With PET-OMat-S (machine-learned potential), we obtain for RuTiZr4N6 in Amm2 a ΔH_f of -1.29 eV/atom.